Calculated properties

Al(CH3)2(a) + MoO2Br2(a) → Al(CH3)2Br(a) + MoO2Br(a) on a Mo(110) surface by harmonic transition-state theory on RPBE//rev-vdW-DF2 (remark: only an estimate, as no saddle converged; a reactant or product has no intact minimum) → log10 of the forward rate constant in s⁻¹ (200 °C, per site at unit coverages) 7.4, log10 of the forward rate constant in s⁻¹ (300 °C, per site at unit coverages) 8.2, log10 of the forward rate constant in s⁻¹ (400 °C, per site at unit coverages) 8.8
CH3OH* → CH2OH* + H* on Ir(111) precovered with 13.6 F/nm², simulation cell of 1.03 nm² in the surface plane by harmonic transition-state theory on rev-vdW-DF2 (remark: this method missed its lab check on clean surfaces' barriers) → log10 of the forward rate constant in s⁻¹ (200 °C) 6.3, log10 of the forward rate constant in s⁻¹ (300 °C) 7.3, log10 of the forward rate constant in s⁻¹ (400 °C) 8.1, log10 of the backward rate constant in s⁻¹ (300 °C, per site at unit coverages) 7.4
H atom transfer from adsorbed C2H2 to the Si-terminated (112) surface of tetragonal MoSi2, leaving CHC* by harmonic transition-state theory on optB88-vdW//rev-vdW-DF2 (remark: the same calculation in rev-vdW-DF2 missed its lab check on barriers) → log10 of the forward rate constant in s⁻¹ (200 °C) 4.1, log10 of the forward rate constant in s⁻¹ (300 °C) 5.7, log10 of the forward rate constant in s⁻¹ (400 °C) 6.9, log10 of the backward rate constant in s⁻¹ (300 °C, per site at unit coverages) 2.4, log10 of the reaction probability per collision from the gas (300 °C) 0.0
elementary step AlH(CH3)2* + TiCl4* → AlH(CH3)2Cl* + TiCl3* on Al-terminated Al3Ti(110) by harmonic transition-state theory on r2SCAN+rVV10//rev-vdW-DF2 (remark: the same calculation in rev-vdW-DF2 missed its lab check on barriers; may include the slab's own magnetism; the program warned about an electronic state) → log10 of the forward rate constant in s⁻¹ (200 °C, per site at unit coverages) 8.2, log10 of the forward rate constant in s⁻¹ (300 °C, per site at unit coverages) 9.2, log10 of the forward rate constant in s⁻¹ (400 °C, per site at unit coverages) 9.8, log10 of the backward rate constant in s⁻¹ (300 °C, per site at unit coverages) 10.2
SiH* → H* + Si* on Si-precovered Rh(211) (20.6 Si atoms/nm²), simulation cell of 1.07 nm² in the surface plane by harmonic transition-state theory on rev-vdW-DF2 (remark: this method missed its lab check on clean surfaces' barriers; the surface itself rearranges; the layer rearranges into a lower form than its reference; the layer has a lower arrangement that the search missed; the barrier may be too high, as the path starts above the reactants' lowest state; counts from the reactant's rearranged layer; the top may be too high, as its layer is in a higher form than the reactant's; a lower path, on which other bonds change too, may exist) → log10 of the forward rate constant in s⁻¹ (200 °C) -0.1, log10 of the forward rate constant in s⁻¹ (300 °C) 2.2, log10 of the forward rate constant in s⁻¹ (400 °C) 3.8
reaction RhH(PF3)4* → RhH(PF3)3* + PF3* on Si-terminated MnP-type RhSi(011) (axes b < a < c) precovered with 5.1 I per nm², simulation cell of 1.58 nm² in the surface plane by harmonic transition-state theory on r2SCAN+rVV10//rev-vdW-DF2 (remark: the same calculation in rev-vdW-DF2 missed its lab check on clean surfaces' barriers; the layer rearranges into a higher form than its reference, and a lower one may exist; the search may have missed a lower arrangement of the layer; may be too fast, as any rise to the separated fragments isn't counted) → log10 of the forward rate constant in s⁻¹ (200 °C) 2.6, log10 of the forward rate constant in s⁻¹ (300 °C) 4.3, log10 of the forward rate constant in s⁻¹ (400 °C) 5.6, log10 of the reaction probability per collision from the gas (300 °C, if the layer doesn't block it) -9.3
CH3C(O)NCH* fragmentation step giving CH3C(O)N* + CH* on an Ni(111) slab by harmonic transition-state theory on optB88-vdW//rev-vdW-DF2 (remark: the same calculation in rev-vdW-DF2 missed its lab check on barriers) → log10 of the forward rate constant in s⁻¹ (200 °C) 3.4, log10 of the forward rate constant in s⁻¹ (300 °C) 5.1, log10 of the forward rate constant in s⁻¹ (400 °C) 6.3, log10 of the backward rate constant in s⁻¹ (300 °C, per site at unit coverages) 0.7
Ru(CH2CHCHCH2)(CO)3* fragmentation step giving Ru(CH2CHCHCH2)(CO)2* + CO* on an Ru(0001) slab by harmonic transition-state theory on optB88-vdW//rev-vdW-DF2 (remark: the same calculation in rev-vdW-DF2 missed its lab check on barriers) → log10 of the forward rate constant in s⁻¹ (200 °C) 6.7, log10 of the forward rate constant in s⁻¹ (300 °C) 8.0, log10 of the forward rate constant in s⁻¹ (400 °C) 8.9, log10 of the backward rate constant in s⁻¹ (300 °C, per site at unit coverages) 7.3, log10 of the reaction probability per collision from the gas (300 °C) 0.0